DFT results

Crystal & Space group & Case & Method & Dimensionless figure of merit at 600 K, optimised over electron concentration, with the phonon thermal conductivity scaled from 300 K \\
\hline
monoclinic Ru2SeS3 & No. 4 & - & derived from AMSET without the carriers' screening of phonons (r²SCAN's bands fitted to HSE06's, with spin-orbit coupling), and from the phonons' Boltzmann equation (r²SCAN+rVV10) & 0.104 \\
rhombohedral LiSbTeO6 & No. 146 & temperature: 300 & derived from AMSET without the carriers' screening of phonons (r²SCAN's bands fitted to HSE06's, with spin-orbit coupling), and from the phonons' Boltzmann equation (r²SCAN) & 0.013 \\